Computed values

MACE-MPA-0 (machine-learned potential) gives Nb₂MgLi₂O₇ in I4/mmm (remark: without LO-TO splitting) a highest zone-center phonon of 808 cm-1.